Calculated properties

Within DFT-r2SCAN, a hole trapped by its own lattice distortion in MoNb2O8 (space group P1, #1) is found to have a self-trapping energy of 0.41 eV, a level energy relative to the VBM (E − E_VBM) of 1.47 eV, a strain energy of the distorted lattice of 1.06 eV and a migration barrier of 0.23 eV. Within r²SCAN+rVV10, a hole trapped by its own lattice distortion in TiBa3S5 (space group I4/mcm, #140) (remark: no self-trapped carrier was found) is found to have a self-trapping energy of 0.00 eV. A small electron polaron in wurtzite InSb (space group P6_3mc, #186) was studied in r²SCAN+rVV10 (remark: no self-trapped carrier was found), where its self-trapping energy equals 0.00 eV. A self-trapped hole in C14H14Cl2N4Zn (space group P21) was studied in r²SCAN+rVV10, where its self-trapping energy equals 0.18 eV, its level energy relative to the VBM (E − E_VBM) equals 1.49 eV and its strain energy of the distorted lattice equals 1.31 eV.